Calculations on the cubic Pt-Pd-Cu compound PtPdCu$_{2}$(110) surface (space group Fm-3m) (film 10.5 angstroms in thickness) with r²SCAN+SOC yield a calculated band gap of 0.00 eV.
Calculations on orthorhombic AuHS (space group Aem2) with r²SCAN+D3(BJ) yield a calculated band gap of 2.05 eV.
Calculations on monoclinic KRuO$_{3}$ (potassium ruthenium oxide) (space group P2$_{1}$/c) with r²SCAN+D3(BJ)-ATM yield a calculated band gap of 0.88 eV.
With DFT (PBEsol), we obtain for rhombohedral La$_{2}$MnGaO$_{6}$ (lanthanum manganese gallium oxide) (space group R-3) a calculated band gap of 0.00 eV.
Calculations on orthorhombic Cu$_{2}$CdSnSe$_{2}$Te$_{2}$ (space group Fmm2) with hybrid DFT (HSE06) (remark: doubtful) yield a calculated band gap of 0.49 eV.
With TASK, we obtain for tetragonal Nb$_{4}$N$_{5}$ (niobium nitride) (space group I4/m) a calculated band gap of 0.00 eV.
With DFT (PBEsol), we obtain for rhombohedral Fe-Co-Ni compound FeCo$_{3}$Ni$_{3}$ (space group R3m) a calculated band gap of 0.00 eV.
With DFT (PBEsol), we obtain for the rhombohedral Ru-Co-Ni-Al compound Ru$_{2}$CoNi$_{2}$Al$_{3}$(11-20) surface (space group R3m) (film 8.2 angstroms in thickness) a calculated band gap of 0.00 eV.